Q: What does HSE06 give for Ta2NbW3 (space group Cmmm)?
A: The N(E) within ~0.2 eV of E_F is 0.671 states/eV per atom.

As measured, CuAlTe2 (I-42d) at ambient pressure has a band gap of 2.06 eV.
Q: What does DD-r2SCANH give for CuAlTe2 (space group I-42d, no. 122) (under 1.5 GPa pressure)?
A: The calculated lowest direct bandgap is 2.221 eV.

Q: What does LAK give for Cs4AuHCl2 (space group P2/m, no. 10) (+0.5% strain applied along the [010] axis)?
A: The calculated lowest direct bandgap is 2.725 eV.

Q: What does DD-RSH-CAM give for ordered Rb2Se0.5Te0.5 (space group R-3m, no. 166) (-3.6% biaxial strain parallel to (11-20), zero out-of-plane strain)?
A: The calculated lowest direct bandgap is 4.003 eV.

Task: estimate the MACE-MPA-0 (machine-learned potential) result for VCu3 (space group Fm-3m, no. 225).
Answer: lowest zone-centre optic mode frequency (negative when imaginary) 149.2 cm⁻¹

In experiments on unstrained Cr2Al (C11b, I4/mmm), a = 3.005, c = 8.649 Å. In experiments on unstrained Cr2Al (I4/mmm), the density is 5.633 g/cm³ (X-ray).
Task: estimate the r²SCAN result for C11b Cr2Al (+1% strain applied along the [100] axis).
Answer: unit-cell parameter c 8.609 angstrom, crystal density 5.843 g cm⁻³, mean nearest-neighbour (NN) spacing 2.448 angstrom, shortest bond length from Cr to its first coordination sphere 2.362 angstrom, longest center-to-vertex distance in the Cr coordination polyhedron 2.362 angstrom and mean transverse normal strain -0.270 %

Q: What does HSE06 give for B3PAsSb (space group P3m1, no. 156) (+0.8% strain applied along the [0001] axis)?
A: The calculated band gap E_g is 1.1 eV.

Task: estimate the LDA result for Ti4SiC2Sb (space group P-6m2, no. 187).
Answer: formation energy per atom -0.8 eV per atom

Task: estimate the SOGGA result for WRu2Ni (space group P4/mmm, no. 123).
Answer: mean atomic volume 13 A^3/atom

Q: What does PET-OMat-S (machine-learned potential) give for LaSc2Al3 (space group P4/mmm, no. 123)?
A: The c44 is 69.43 GPa and the Poisson's ratio (Hill) is 0.303.

Task: estimate the DD-RSH-CAM result for HgAl2Se2 (space group C2/m, no. 12).
Answer: calculated band gap E_g 1.7 eV

Q: What does r²SCAN give for YGaO3 (space group R-3c)?
A: The crystal density is 6.264 g cm⁻³, the mean nearest-neighbour (NN) spacing is 2.014 angstrom, the length of lattice vector a is 5.425 angstrom, the unit-cell parameter c is 12.89 angstrom and the mean Y-site bond distance (CN = 3) is 2.216 angstrom.